Simulation summary

The (001) surface of rock-salt KBr in Fm-3m (13.1 Å film) was studied in WC, where its ionisation energy equals 6.0 eV. In experiments on KBr (Fm-3m), the ionisation energy is 8.37 eV (photoelectric threshold).